Calculations on one Ta atom on free-standing monolayer 1T-ZrS2 with two S vacancies, one in each face and as close as they can be (at the transition state for passing through) with r2SCAN+rVV10 yield a sheet deformation energy of 1.85 eV.